cubic BAs (space group F-43m), interstitial P, charge +1 by GGA-PBEsol (remark: from a small supercell, whose images affect the defect strongly) => on-site force constant of P along the softest direction 10.5 eV/Å², on-site force constant of P along the intermediate principal axis 18.2 eV/Å², largest eigenvalue of the on-site force-constant matrix of P 26.3 eV/Å²